Relaxed structures from a DFT study of the reaction O-Al(iBu)2* + H2O → O-Al(iBu)(OH)* + isobutane (co-reactant's ligand exchange; following O-H* + Al(iBu)3 → O-Al(iBu)2* + isobutane; the grafted Al is bonded to one O and one OH of the surface) on α-cristobalite SiO2(101) with 4.9 single silanols per nm²

They can include metastable forms, forms that only their symmetry keeps from distorting, and reference structures, such as a clean host or a free molecule. Many lattices were held, and may come from another functional. Learned potentials proposed many of the starting structures, and made any amorphous part.

A slab (1 Al, 8 C, 33 H, 64 O and 32 Si atoms), relaxed in r2SCAN+rVV10 with the first 40 atoms held:
138
Lattice="12.8567 0 0 -2.0524 12.6918 0 0 0 25" pbc="T T F"
H 7.08 2.814 6
H 3.353 5.987 6
H -0.375 9.16 6
H 8.755 12.333 6
H 1.73 0.184 6.474
H 10.859 3.357 6.474
H 7.132 6.53 6.474
H 3.405 9.703 6.474
O 5.86 1.102 7.332
O 2.133 4.275 7.332
O 11.262 7.448 7.332
O 7.535 10.621 7.332
Si 6.589 2.542 7.355
Si 2.862 5.715 7.355
Si -0.866 8.888 7.355
Si 8.264 12.061 7.355
Si 2.254 0.295 7.843
O 9.267 0.518 7.774
Si 11.383 3.467 7.843
O 5.539 3.691 7.774
Si 7.656 6.64 7.843
O 1.812 6.864 7.774
Si 3.929 9.813 7.843
O 10.941 10.037 7.774
O 0 2.816 7.898
O 9.129 5.989 7.898
O 5.402 9.162 7.898
O 1.675 12.335 7.898
Si 5.232 0.017 8.345
O 2.383 1.84 8.29
Si 1.505 3.19 8.345
O 11.512 5.013 8.29
Si 10.634 6.363 8.345
O 7.785 8.186 8.29
Si 6.907 9.536 8.345
O 4.058 11.358 8.29
O 7.806 2.577 8.414
O 4.078 5.75 8.414
O 0.351 8.923 8.414
O 9.481 12.096 8.414
Si 9.105 1.718 8.857
O 10.407 2.674 8.868
Si 5.379 4.895 8.855
O 6.682 5.849 8.865
Si 1.651 8.064 8.85
O 2.953 9.021 8.864
Si 10.783 11.237 8.858
O -0.777 12.199 8.863
O 5.214 0.667 9.827
O 1.504 3.845 9.815
O 10.64 7.002 9.826
O 6.959 10.195 9.811
O 1.461 7.453 10.332
O 8.907 1.144 10.361
O 5.192 4.351 10.368
O 10.617 10.656 10.357
O 0.022 2.207 11.241
Si 0.809 3.625 11.248
O 5.446 8.533 11.17
Si 6.248 9.939 11.224
Si 4.519 0.459 11.27
O 9.183 5.354 11.263
Si 9.961 6.778 11.268
O 1.652 11.759 11.261
O 5.215 11.151 11.511
O 3.563 1.708 11.631
O -0.208 4.84 11.566
O 8.94 7.99 11.587
Si 9.365 1.353 11.904
Si 5.644 4.587 11.908
Si 1.913 7.728 11.863
Si 11.066 10.889 11.903
O 3.391 7.132 12.146
O 10.838 0.768 12.175
O 7.105 3.968 12.187
O 2.032 9.302 12.152
O -0.333 10.289 12.223
O -1.697 12.466 12.239
O 9.445 2.916 12.289
O 5.772 6.157 12.281
Si 4.933 7.531 12.348
O 5.721 0.453 12.374
Si 12.392 1.153 12.385
O 1.968 3.674 12.371
Si 8.66 4.322 12.408
O 11.116 6.82 12.401
O 7.375 9.97 12.382
Si 1.229 10.687 12.428
Si -0.412 5.954 12.731
Si 8.71 9.116 12.734
Si 4.974 12.26 12.653
O 8.31 0.524 12.837
Si 3.296 2.841 12.766
O 0.861 6.946 12.815
O 9.973 10.119 12.825
O 4.572 3.832 12.854
O -0.211 1.832 13.843
O 5.191 8.315 13.766
O 1.634 11.288 13.839
O 8.916 5 13.867
H 4.935 10.461 14.049
O 4.582 11.374 14.027
O -0.752 5.225 14.148
H 6.085 8.216 14.132
H 0.7 1.794 14.172
O 2.889 2.199 14.197
H 9.831 4.971 14.186
O 8.337 8.401 14.15
H -0.33 4.377 14.333
H 8.76 7.56 14.358
H 2.547 8.338 14.621
H 3.544 1.722 14.728
Al 2.872 11.38 15.078
H 5.281 1.231 15.167
H 0.469 9.507 15.367
H 0.327 7.753 15.572
C 2.372 8.485 15.696
C 4.963 0.475 15.91
C 0.869 8.643 15.907
H 7.658 1.055 16.031
H 2.336 6.338 16.07
C 3.133 9.746 16.144
H 3.925 0.72 16.197
H 3.94 7.074 16.226
H 4.21 9.514 16.186
C 2.873 7.231 16.408
H 5.428 12.058 16.528
C 7.313 0.401 16.841
H 5.981 2.827 17.023
H 0.65 8.784 16.972
C 5.844 0.669 17.156
H 2.866 9.956 17.193
H 2.728 7.324 17.49
H 7.947 0.59 17.713
C 5.675 2.066 17.75
H 3.473 12.631 17.915
H 4.631 2.259 18.013
H 6.282 2.2 18.651

A slab (1 Al, 8 C, 33 H, 64 O and 32 Si atoms), relaxed in r2SCAN+rVV10 with the first 40 atoms held:
138
Lattice="12.8567 0 0 -2.0524 12.6918 0 0 0 25" pbc="T T F"
H 7.08 2.814 6
H 3.353 5.987 6
H -0.375 9.16 6
H 8.755 12.333 6
H 1.73 0.184 6.474
H 10.859 3.357 6.474
H 7.132 6.53 6.474
H 3.405 9.703 6.474
O 5.86 1.102 7.332
O 2.133 4.275 7.332
O 11.262 7.448 7.332
O 7.535 10.621 7.332
Si 6.589 2.542 7.355
Si 2.862 5.715 7.355
Si -0.866 8.888 7.355
Si 8.264 12.061 7.355
Si 2.254 0.295 7.843
O 9.267 0.518 7.774
Si 11.383 3.467 7.843
O 5.539 3.691 7.774
Si 7.656 6.64 7.843
O 1.812 6.864 7.774
Si 3.929 9.813 7.843
O 10.941 10.037 7.774
O 0 2.816 7.898
O 9.129 5.989 7.898
O 5.402 9.162 7.898
O 1.675 12.335 7.898
Si 5.232 0.017 8.345
O 2.383 1.84 8.29
Si 1.505 3.19 8.345
O 11.512 5.013 8.29
Si 10.634 6.363 8.345
O 7.785 8.186 8.29
Si 6.907 9.536 8.345
O 4.058 11.358 8.29
O 7.806 2.577 8.414
O 4.078 5.75 8.414
O 0.351 8.923 8.414
O 9.481 12.096 8.414
Si 9.105 1.718 8.856
O 10.407 2.674 8.867
Si 5.378 4.894 8.854
O 6.682 5.849 8.865
Si 1.651 8.064 8.851
O 2.953 9.021 8.864
Si 10.783 11.237 8.858
O -0.776 12.198 8.863
O 5.228 0.662 9.826
O 1.505 3.844 9.816
O 10.643 7.005 9.825
O 6.942 10.197 9.813
O 1.461 7.457 10.334
O 8.91 1.147 10.361
O 5.189 4.341 10.363
O 10.614 10.657 10.358
O 0.024 2.208 11.244
O 5.439 8.538 11.182
Si 6.24 9.943 11.233
Si 4.522 0.459 11.262
Si 0.81 3.626 11.25
O 9.174 5.362 11.253
Si 9.958 6.782 11.264
O 1.654 11.76 11.261
O 5.21 11.155 11.543
O 3.562 1.713 11.591
O -0.206 4.842 11.568
O 8.94 7.997 11.581
Si 9.368 1.366 11.903
Si 5.641 4.578 11.902
Si 1.911 7.731 11.867
Si 11.064 10.89 11.903
O 10.838 0.774 12.18
O 7.104 3.963 12.18
O 3.386 7.132 12.152
O 2.03 9.306 12.156
O -0.335 10.291 12.22
O -1.699 12.467 12.24
O 9.454 2.93 12.282
O 5.767 6.148 12.267
O 5.712 0.465 12.378
Si 12.393 1.155 12.387
O 1.971 3.675 12.374
Si 8.656 4.329 12.401
O 11.111 6.818 12.4
Si 4.931 7.525 12.353
O 7.376 9.975 12.383
Si 1.226 10.691 12.429
Si 3.297 2.827 12.743
Si -0.416 5.955 12.731
Si 8.71 9.117 12.733
Si 4.971 12.282 12.667
O 8.307 0.548 12.836
O 4.572 3.818 12.849
O 0.854 6.951 12.815
O 9.972 10.12 12.827
O -0.206 1.832 13.846
O 5.199 8.284 13.778
O 1.622 11.304 13.84
O 8.908 5.013 13.858
O -0.756 5.226 14.148
H 6.098 8.192 14.132
O 8.337 8.396 14.146
H 4.968 10.543 14.131
O 4.586 11.439 14.069
H 0.709 1.794 14.167
O 2.896 2.138 14.155
H 9.819 4.976 14.186
H -0.334 4.378 14.334
H 8.752 7.548 14.344
H 2.455 8.36 14.545
H 3.504 1.524 14.587
Al 2.845 11.38 15.098
H 5.221 1.256 15.291
H 0.448 9.549 15.438
H 0.27 7.793 15.592
C 2.339 8.47 15.631
H 2.268 6.31 15.922
C 0.853 8.657 15.927
C 4.992 0.44 16.002
H 3.897 7.004 16.027
H 4.224 9.441 16.035
C 3.152 9.696 16.078
C 2.844 7.177 16.268
H 2.89 0.86 16.378
H 5.909 0.401 16.616
H 4.138 3.004 16.68
C 3.839 0.862 16.937
H 0.694 8.766 17.006
H 2.964 9.865 17.15
H 2.753 7.229 17.359
C 4.048 2.271 17.487
H 1.356 11.557 17.714
H 4.969 2.311 18.079
H 3.219 2.58 18.133
C 1.615 12.556 18.08
H 2.543 12.468 18.655
H 2.877 0.182 18.765

A slab (1 Al, 8 C, 33 H, 64 O and 32 Si atoms), relaxed in r2SCAN+rVV10 with the first 40 atoms held:
138
Lattice="12.8567 0 0 -2.0524 12.6918 0 0 0 25" pbc="T T F"
H 7.08 2.814 6
H 3.353 5.987 6
H -0.375 9.16 6
H 8.755 12.333 6
H 1.73 0.184 6.474
H 10.859 3.357 6.474
H 7.132 6.53 6.474
H 3.405 9.703 6.474
O 5.86 1.102 7.332
O 2.133 4.275 7.332
O 11.262 7.448 7.332
O 7.535 10.621 7.332
Si 6.589 2.542 7.355
Si 2.862 5.715 7.355
Si -0.866 8.888 7.355
Si 8.264 12.061 7.355
Si 2.254 0.295 7.843
O 9.267 0.518 7.774
Si 11.383 3.467 7.843
O 5.539 3.691 7.774
Si 7.656 6.64 7.843
O 1.812 6.864 7.774
Si 3.929 9.813 7.843
O 10.941 10.037 7.774
O 0 2.816 7.898
O 9.129 5.989 7.898
O 5.402 9.162 7.898
O 1.675 12.335 7.898
Si 5.232 0.017 8.345
O 2.383 1.84 8.29
Si 1.505 3.19 8.345
O 11.512 5.013 8.29
Si 10.634 6.363 8.345
O 7.785 8.186 8.29
Si 6.907 9.536 8.345
O 4.058 11.358 8.29
O 7.806 2.577 8.414
O 4.078 5.75 8.414
O 0.351 8.923 8.414
O 9.481 12.096 8.414
Si 9.105 1.718 8.857
O 10.407 2.674 8.868
Si 5.379 4.895 8.855
O 6.682 5.848 8.865
Si 1.651 8.065 8.853
O 2.954 9.02 8.864
Si 10.783 11.237 8.857
O -0.777 12.198 8.863
O 5.217 0.669 9.826
O 1.504 3.846 9.814
O 10.641 6.999 9.827
O 6.961 10.195 9.811
O 1.461 7.474 10.343
O 8.905 1.143 10.361
O 5.19 4.347 10.366
O 10.611 10.656 10.356
O 0.022 2.203 11.238
Si 0.808 3.621 11.246
O 5.458 8.518 11.162
Si 6.253 9.928 11.222
O 1.666 11.738 11.24
Si 4.522 0.445 11.267
O 9.192 5.344 11.266
Si 9.965 6.771 11.27
O 5.212 11.133 11.514
O 3.558 1.686 11.636
O -0.208 4.836 11.566
O 8.941 7.981 11.59
Si 9.364 1.344 11.905
Si 5.643 4.575 11.906
Si 1.915 7.731 11.879
Si 11.065 10.885 11.9
O 3.394 7.134 12.149
O 10.839 0.761 12.171
O 7.106 3.961 12.181
O 2.032 9.299 12.206
O -0.332 10.286 12.207
O -1.697 12.462 12.239
O 9.443 2.905 12.299
O 5.769 6.144 12.285
Si 4.94 7.524 12.344
O 5.725 0.44 12.371
Si 12.392 1.149 12.382
O 1.972 3.67 12.363
Si 8.66 4.313 12.41
O 11.122 6.818 12.402
O 7.38 9.964 12.38
Si 1.225 10.693 12.427
Si -0.411 5.946 12.734
Si 8.714 9.109 12.735
Si 4.975 12.243 12.654
O 8.312 0.507 12.836
Si 3.292 2.828 12.763
O 0.867 6.934 12.824
O 9.977 10.111 12.825
O 4.574 3.812 12.85
O -0.213 1.831 13.839
O 5.204 8.314 13.757
O 1.61 11.346 13.821
O 8.911 4.994 13.869
H 4.918 10.438 14.038
O 4.577 11.357 14.028
O -0.758 5.21 14.146
H 6.095 8.213 14.129
H 0.7 1.795 14.166
O 2.872 2.196 14.194
H 9.825 4.964 14.191
O 8.339 8.396 14.152
H -0.345 4.356 14.323
H 8.757 7.552 14.357
H 3.515 1.694 14.716
H 5.237 1.177 15.074
Al 2.854 11.37 15.061
H 0.921 8.011 15.436
H 3.255 8.852 15.368
H 0.332 9.677 15.383
C 4.959 0.476 15.884
H 7.662 1.011 15.857
C 0.65 8.874 16.055
C 3.045 9.688 16.053
H 3.925 0.722 16.184
H 5.442 12.102 16.595
H -0.209 8.588 16.669
H 3.94 9.755 16.693
C 7.336 0.483 16.76
C 1.837 9.291 16.924
C 5.874 0.773 17.085
H 5.8 1.843 17.328
H 2.523 7.281 17.337
H 1.524 10.159 17.527
H 7.991 0.788 17.581
C 2.195 8.166 17.894
H 3.469 11.607 18.155
C 3.381 12.686 18.32
H 1.339 7.877 18.514
H 4.391 0.209 18.575
H 3.011 8.463 18.558
H 6.05 0.25 19.188

A slab (1 Al, 8 C, 33 H, 64 O and 32 Si atoms), relaxed in r2SCAN+rVV10 with the first 40 atoms held:
138
Lattice="12.8567 0 0 -2.0524 12.6918 0 0 0 25" pbc="T T F"
H 7.08 2.814 6
H 3.353 5.987 6
H -0.375 9.16 6
H 8.755 12.333 6
H 1.73 0.184 6.474
H 10.859 3.357 6.474
H 7.132 6.53 6.474
H 3.405 9.703 6.474
O 5.86 1.102 7.332
O 2.133 4.275 7.332
O 11.262 7.448 7.332
O 7.535 10.621 7.332
Si 6.589 2.542 7.355
Si 2.862 5.715 7.355
Si -0.866 8.888 7.355
Si 8.264 12.061 7.355
Si 2.254 0.294 7.843
O 9.266 0.518 7.774
Si 11.383 3.467 7.843
O 5.539 3.691 7.774
Si 7.656 6.64 7.843
O 1.812 6.864 7.774
Si 3.929 9.813 7.843
O 10.942 10.037 7.774
O 0 2.816 7.898
O 9.129 5.989 7.898
O 5.402 9.162 7.898
O 1.675 12.335 7.898
Si 5.232 0.017 8.345
O 2.383 1.84 8.29
Si 1.505 3.19 8.345
O 11.512 5.013 8.29
Si 10.634 6.363 8.345
O 7.785 8.186 8.29
Si 6.907 9.536 8.345
O 4.058 11.358 8.29
O 7.806 2.577 8.414
O 4.078 5.75 8.414
O 0.351 8.923 8.414
O 9.48 12.096 8.414
Si 9.105 1.718 8.857
O 10.407 2.674 8.868
Si 5.379 4.895 8.857
O 6.682 5.849 8.866
Si 1.651 8.064 8.85
O 2.954 9.021 8.865
Si 10.783 11.237 8.858
O -0.777 12.2 8.863
O 5.21 0.676 9.823
O 1.504 3.849 9.813
O 10.636 6.997 9.83
O 6.968 10.192 9.811
O 1.461 7.461 10.335
O 8.908 1.143 10.361
O 5.193 4.355 10.373
O 10.62 10.654 10.357
O 0.012 2.221 11.241
Si 0.803 3.636 11.244
O 5.456 8.527 11.17
Si 6.255 9.934 11.221
Si 4.52 0.461 11.268
O 9.173 5.361 11.282
Si 9.958 6.781 11.274
O 1.65 11.763 11.252
O 5.217 11.144 11.5
O 3.565 1.706 11.646
O -0.207 4.857 11.559
O 8.944 8.001 11.591
Si 9.365 1.352 11.904
Si 5.638 4.588 11.916
Si 1.913 7.739 11.867
Si 11.069 10.898 11.901
O 10.839 0.77 12.179
O 7.097 3.968 12.202
O 3.389 7.143 12.151
O 2.032 9.314 12.157
O -0.332 10.3 12.231
O -1.693 12.477 12.223
O 9.439 2.915 12.289
O 5.765 6.156 12.295
O 5.731 0.444 12.359
Si 12.392 1.16 12.382
O 1.964 3.684 12.365
Si 8.653 4.32 12.421
O 11.114 6.826 12.407
Si 4.933 7.535 12.351
O 7.376 9.975 12.385
Si 1.23 10.701 12.43
Si 4.981 12.249 12.644
Si -0.411 5.963 12.731
Si 8.715 9.128 12.738
O 8.314 0.516 12.835
Si 3.284 2.846 12.77
O 0.86 6.958 12.819
O 9.974 10.134 12.826
O 4.564 3.834 12.861
O -0.207 1.829 13.844
O 5.188 8.329 13.766
O 1.64 11.318 13.834
O 8.91 4.982 13.886
H 4.925 10.434 14.021
O 4.596 11.357 14.017
O -0.746 5.227 14.146
H 6.08 8.23 14.136
H 0.708 1.8 14.164
O 2.856 2.214 14.201
H 9.825 4.952 14.204
O 8.344 8.419 14.157
H -0.309 4.389 14.337
H 8.788 7.594 14.386
H 2.517 8.46 14.591
H 3.513 1.744 14.734
H 5.199 1.228 14.782
Al 2.888 11.442 15.064
H 0.423 9.588 15.358
H 0.292 7.827 15.498
H 6.683 2.939 15.639
C 5.164 0.609 15.695
C 2.33 8.57 15.669
C 0.823 8.708 15.87
H 7.302 0.558 15.962
H 2.305 6.412 15.967
H 3.904 7.152 16.162
C 3.073 9.823 16.169
H 4.292 0.95 16.283
C 2.834 7.296 16.341
H 4.146 9.59 16.27
C 6.428 0.955 16.503
C 6.615 2.467 16.625
H 0.594 8.81 16.937
H 7.523 2.719 17.182
H 5.763 2.913 17.151
H 2.746 10.029 17.2
H 2.68 7.348 17.425
H 4.263 11.906 17.813
C 6.398 0.303 17.881
H 7.301 0.537 18.452
H 5.537 0.665 18.455

A slab (1 Al, 8 C, 33 H, 64 O and 32 Si atoms), relaxed in r2SCAN+rVV10 with the first 40 atoms held:
138
Lattice="12.8567 0 0 -2.0524 12.6918 0 0 0 27.5" pbc="T T F"
H 7.08 2.814 6
H 3.353 5.987 6
H -0.375 9.16 6
H 8.755 12.333 6
H 1.73 0.184 6.474
H 10.859 3.357 6.474
H 7.132 6.53 6.474
H 3.405 9.703 6.474
O 5.86 1.102 7.332
O 2.133 4.275 7.332
O 11.262 7.448 7.332
O 7.535 10.621 7.332
Si 6.589 2.542 7.355
Si 2.862 5.715 7.355
Si -0.866 8.888 7.355
Si 8.264 12.061 7.355
Si 2.254 0.295 7.843
O 9.267 0.518 7.773
Si 11.383 3.467 7.843
O 5.539 3.691 7.773
Si 7.656 6.64 7.843
O 1.812 6.864 7.773
Si 3.929 9.813 7.843
O 10.941 10.037 7.773
O 0 2.816 7.898
O 9.129 5.989 7.898
O 5.402 9.162 7.898
O 1.675 12.335 7.898
Si 5.232 0.017 8.345
O 2.383 1.84 8.29
Si 1.505 3.19 8.345
O 11.512 5.013 8.29
Si 10.634 6.363 8.345
O 7.785 8.186 8.29
Si 6.907 9.536 8.345
O 4.058 11.358 8.29
O 7.806 2.577 8.414
O 4.078 5.75 8.414
O 0.351 8.923 8.414
O 9.481 12.096 8.414
Si 1.651 8.064 8.85
Si 9.105 1.718 8.858
O 10.407 2.674 8.867
Si 5.379 4.895 8.856
O 6.682 5.849 8.865
O 2.954 9.021 8.865
Si 10.783 11.237 8.857
O -0.776 12.199 8.863
O 5.215 0.667 9.827
O 1.505 3.843 9.816
O 10.64 7 9.828
O 6.958 10.195 9.811
O 1.461 7.454 10.331
O 8.907 1.144 10.362
O 5.191 4.351 10.368
O 10.616 10.656 10.357
O 0.019 2.209 11.247
Si 0.809 3.625 11.25
O 5.448 8.53 11.17
Si 6.248 9.937 11.224
Si 4.52 0.46 11.27
O 9.182 5.353 11.271
Si 9.962 6.777 11.27
O 1.651 11.761 11.26
O 5.212 11.147 11.514
O 3.564 1.708 11.631
O -0.204 4.844 11.567
O 8.942 7.991 11.59
Si 9.365 1.351 11.906
Si 5.643 4.585 11.909
Si 1.914 7.73 11.863
Si 11.067 10.89 11.902
O 3.391 7.132 12.146
O 2.034 9.305 12.15
O 10.837 0.765 12.179
O 7.103 3.966 12.189
O -0.333 10.288 12.221
O -1.695 12.467 12.236
O 9.444 2.913 12.292
O 5.771 6.155 12.284
Si 4.933 7.53 12.348
O 5.721 0.451 12.375
Si 12.391 1.152 12.387
O 1.968 3.675 12.373
Si 8.658 4.319 12.413
O 11.117 6.82 12.403
O 7.375 9.971 12.382
Si 1.228 10.688 12.426
Si -0.41 5.956 12.733
Si 8.712 9.119 12.735
Si 4.973 12.256 12.655
O 8.309 0.521 12.838
Si 3.295 2.84 12.767
O 0.862 6.951 12.816
O 9.974 10.122 12.826
O 4.572 3.83 12.857
O -0.212 1.825 13.848
O 5.19 8.315 13.766
O 1.632 11.289 13.837
O 8.91 4.992 13.874
O 4.58 11.372 14.03
H 6.085 8.22 14.13
H 4.931 10.459 14.051
H 0.701 1.788 14.174
O 2.888 2.197 14.197
H 9.823 4.96 14.196
O -0.745 5.227 14.151
O 8.337 8.407 14.153
H -0.316 4.384 14.338
H 8.764 7.57 14.366
H 2.535 8.332 14.621
H 3.541 1.717 14.727
Al 2.866 11.377 15.081
H 5.269 1.223 15.168
H 0.458 9.518 15.349
H 0.304 7.765 15.551
C 2.352 8.483 15.694
C 4.951 0.47 15.915
C 0.848 8.651 15.891
H 7.649 1.048 16.04
H 2.298 6.337 16.075
C 3.119 9.74 16.144
H 3.912 0.715 16.198
H 3.906 7.064 16.24
H 4.195 9.501 16.188
C 2.839 7.227 16.414
H 5.411 12.055 16.547
C 7.299 0.4 16.853
H 5.983 2.831 17.002
H 0.62 8.793 16.954
C 5.83 0.677 17.161
H 2.852 9.951 17.193
H 2.686 7.323 17.495
H 7.93 0.592 17.726
C 5.664 2.082 17.736
H 3.454 12.649 17.927
H 4.62 2.287 17.988
H 6.265 2.223 18.64

A slab (1 Al, 8 C, 35 H, 65 O and 32 Si atoms), relaxed in r2SCAN+rVV10 with the first 40 atoms held:
141
Lattice="12.8567 0 0 -2.0524 12.6918 0 0 0 27.5" pbc="T T F"
H 7.08 2.814 6
H 3.353 5.987 6
H -0.375 9.16 6
H 8.755 12.333 6
H 1.73 0.184 6.474
H 10.859 3.357 6.474
H 7.132 6.53 6.474
H 3.405 9.703 6.474
O 5.86 1.102 7.332
O 2.133 4.275 7.332
O 11.262 7.448 7.332
O 7.535 10.621 7.332
Si 6.589 2.542 7.355
Si 2.862 5.715 7.355
Si -0.866 8.888 7.355
Si 8.264 12.061 7.355
Si 2.254 0.295 7.843
O 9.267 0.518 7.773
Si 11.383 3.467 7.843
O 5.539 3.691 7.773
Si 7.656 6.64 7.843
O 1.812 6.864 7.773
Si 3.929 9.813 7.843
O 10.941 10.037 7.773
O 0 2.816 7.898
O 9.129 5.989 7.898
O 5.402 9.162 7.898
O 1.675 12.335 7.898
Si 5.232 0.017 8.345
O 2.383 1.84 8.29
Si 1.505 3.19 8.345
O 11.512 5.013 8.29
Si 10.634 6.363 8.345
O 7.785 8.186 8.29
Si 6.907 9.536 8.345
O 4.058 11.358 8.29
O 7.806 2.577 8.414
O 4.078 5.75 8.414
O 0.351 8.923 8.414
O 9.481 12.096 8.414
Si 9.111 1.724 8.844
O 10.41 2.681 8.865
Si 5.378 4.892 8.854
O 6.679 5.851 8.866
Si 1.647 8.064 8.852
O 2.955 9.016 8.868
Si 10.777 11.236 8.853
O -0.773 12.188 8.867
O 1.546 3.849 9.811
O 10.68 7.023 9.814
O 6.905 10.16 9.837
O 5.236 0.61 9.854
O 8.956 1.15 10.345
O 1.426 7.468 10.336
O 10.53 10.666 10.341
O 5.206 4.31 10.353
O 0.199 2.096 11.214
O 9.201 5.36 11.187
Si 4.62 0.365 11.332
Si 0.905 3.554 11.255
Si 10.011 6.76 11.251
O 5.489 8.526 11.336
Si 6.295 9.93 11.309
O 1.814 11.633 11.367
O -0.175 4.704 11.601
O 8.996 7.961 11.602
O 3.613 1.578 11.697
O 5.299 11.15 11.685
Si 9.498 1.409 11.849
Si 5.708 4.51 11.882
Si 1.924 7.631 11.867
O -0.299 10.148 11.937
Si 11.097 10.813 11.853
O 3.405 7.001 12.036
O 10.951 0.766 12.1
O 7.187 3.903 12.114
O 9.616 2.976 12.206
Si 8.728 4.318 12.338
O 5.817 6.079 12.262
O 2.058 9.174 12.305
O -1.609 12.369 12.272
O 5.824 0.427 12.428
Si 12.512 1.08 12.362
O 2.08 3.623 12.36
O 11.169 6.731 12.379
Si 4.92 7.416 12.372
O 7.482 9.958 12.402
Si 1.197 10.554 12.43
Si -0.387 5.839 12.741
O 8.434 0.681 12.824
Si 3.379 2.758 12.786
O 4.679 3.723 12.849
O 0.909 6.804 12.821
Si 8.785 9.071 12.764
O 10.07 10.046 12.846
Si 5.145 12.344 12.757
O -0.123 1.785 13.816
O 8.95 5.005 13.801
O 4.974 8.014 13.898
O 1.251 11.113 13.906
H 9.86 4.972 14.137
H 0.781 1.746 14.167
O 2.959 2.172 14.239
O -0.755 5.112 14.153
O 8.424 8.34 14.173
H -0.41 4.219 14.285
H 8.738 7.435 14.291
H 5.859 8.15 14.265
O 5.084 11.66 14.251
H -0.445 8.881 14.39
H 3.55 1.588 14.736
H 3.597 9.066 14.895
H 4.124 10.542 14.854
H 5.367 12.206 14.995
H 10.94 8.24 15.12
C -0.864 8.469 15.315
O 3.452 9.945 15.289
H -1.08 11.226 15.253
H 4.94 0.502 15.4
H -0.344 7.531 15.533
Al 1.805 10.862 15.551
H 10.316 10.565 15.994
C -1.475 10.752 16.161
C 2.328 12.664 16.196
H 3.395 0.469 16.263
C -0.721 9.459 16.466
H 7.095 0.497 16.737
C 0.76 9.727 16.779
H 1.271 8.765 16.934
H -1.381 11.468 16.984
H 4.659 11.479 17.11
H 5.426 2.335 17.275
H -1.196 9.002 17.348
C 4.526 12.515 17.438
C 5.104 0.207 17.529
H 0.827 10.234 17.757
C 4.976 1.653 18.006
H 3.927 1.938 18.12
H 2.589 12.253 18.29
H 5.034 12.625 18.401
H 5.478 1.813 18.967

A slab (1 Al, 8 C, 35 H, 65 O and 32 Si atoms), relaxed in r2SCAN+rVV10 with the first 40 atoms held:
141
Lattice="12.8567 0 0 -2.0524 12.6918 0 0 0 27.5" pbc="T T F"
H 7.08 2.814 6
H 3.353 5.987 6
H -0.375 9.16 6
H 8.755 12.333 6
H 1.73 0.184 6.474
H 10.859 3.357 6.474
H 7.132 6.53 6.474
H 3.405 9.703 6.474
O 5.86 1.102 7.332
O 2.133 4.275 7.332
O 11.262 7.448 7.332
O 7.535 10.621 7.332
Si 6.589 2.542 7.355
Si 2.862 5.715 7.355
Si -0.866 8.888 7.355
Si 8.264 12.061 7.355
Si 2.254 0.295 7.843
O 9.267 0.518 7.773
Si 11.383 3.467 7.843
O 5.539 3.691 7.773
Si 7.656 6.64 7.843
O 1.812 6.864 7.773
Si 3.929 9.813 7.843
O 10.941 10.037 7.773
O 0 2.816 7.898
O 9.129 5.989 7.898
O 5.402 9.162 7.898
O 1.675 12.335 7.898
Si 5.232 0.017 8.345
O 2.383 1.84 8.29
Si 1.505 3.19 8.345
O 11.512 5.013 8.29
Si 10.634 6.363 8.345
O 7.785 8.186 8.29
Si 6.907 9.536 8.345
O 4.058 11.358 8.29
O 7.806 2.577 8.414
O 4.078 5.75 8.414
O 0.351 8.923 8.414
O 9.481 12.096 8.414
Si 9.11 1.722 8.848
O 10.409 2.68 8.863
Si 5.379 4.892 8.851
O 6.679 5.849 8.865
Si 1.649 8.064 8.851
O 2.953 9.019 8.868
Si 10.775 11.238 8.851
O -0.772 12.186 8.867
O 1.541 3.834 9.821
O 10.682 7.02 9.815
O 6.896 10.166 9.833
O 5.257 0.608 9.851
O 8.947 1.156 10.348
O 5.195 4.303 10.346
O 1.445 7.472 10.342
O 10.521 10.67 10.341
O 0.154 2.109 11.229
O 9.192 5.354 11.18
Si 9.996 6.758 11.244
Si 4.625 0.383 11.32
Si 0.886 3.553 11.263
O 5.444 8.557 11.32
Si 6.258 9.963 11.301
O 1.757 11.676 11.342
O 3.619 1.615 11.632
O -0.172 4.727 11.602
O 8.977 7.96 11.579
O 5.281 11.191 11.666
Si 9.443 1.401 11.87
Si 5.69 4.526 11.872
Si 1.917 7.653 11.878
Si 11.052 10.828 11.861
O -0.338 10.172 11.973
O 10.905 0.766 12.122
O 7.163 3.916 12.116
O 3.393 7.04 12.108
O 9.585 2.974 12.223
O 5.805 6.1 12.22
Si 8.706 4.321 12.337
O 2.022 9.208 12.297
O -1.652 12.381 12.286
Si 12.46 1.091 12.375
O 2.049 3.605 12.386
O 11.148 6.739 12.381
Si 4.928 7.445 12.378
O 7.448 9.949 12.395
Si 1.168 10.589 12.391
O 5.77 0.407 12.462
Si -0.4 5.858 12.74
Si 8.748 9.061 12.746
O 8.373 0.687 12.827
Si 3.377 2.757 12.753
O 4.645 3.758 12.841
O 0.881 6.845 12.829
O 10.03 10.044 12.844
Si 5.102 12.318 12.834
O -0.161 1.794 13.83
O 8.923 5.039 13.79
O 5.067 8.018 13.905
O 1.253 11.138 13.897
H 9.825 4.99 14.141
O 8.407 8.302 14.148
H 0.745 1.746 14.17
O 3.016 2.077 14.192
O -0.751 5.133 14.158
H 8.653 7.369 14.206
H 5.967 8.202 14.213
H -0.432 4.229 14.274
O 5.081 11.718 14.315
H -0.52 8.836 14.416
H 3.545 1.32 14.465
H 4.468 10.998 14.614
H 3.864 9.09 14.864
H -1.07 11.28 15.095
H 10.848 8.272 15.161
O 3.454 9.878 15.256
Al 1.813 10.35 15.322
C -0.96 8.504 15.367
H 3.086 12.523 15.543
H -0.457 7.579 15.667
H 10.27 10.695 15.785
C -1.53 10.871 16.003
C -0.832 9.584 16.435
H 1.5 12.59 16.426
C 4.623 0.151 16.46
H 4.671 1.247 16.461
C 0.644 9.828 16.79
H -1.468 11.636 16.784
H 5.234 12.305 16.821
H 1.08 8.91 17.21
H -1.343 9.217 17.337
H 0.718 10.571 17.596
H 3.185 11.184 17.681
C 3.25 12.281 17.71
C 4.727 12.658 17.722
H 6.895 1.055 17.769
H 5.23 12.23 18.593
C 4.588 0.078 18.964
H 4.642 1.17 19.033
H 1.478 12.489 18.965
H 2.995 12.355 19.865
